DFT results

Within HSE06+D3(BJ), ZnSc2SiO6 (space group I4/m) is found to have a computed lowest direct band-gap energy E_dir of 4.146 eV.
HfZr2Ti3N6 (space group Cm) (-3% biaxial strain in the (001) plane) was studied in MACE-MPA-0 (machine-learned potential), where its ΔE vs. the undeformed cell equals 34.30 meV per atom and its average in-plane normal stress (+ tensile, − compressive) equals -17.86 GPa.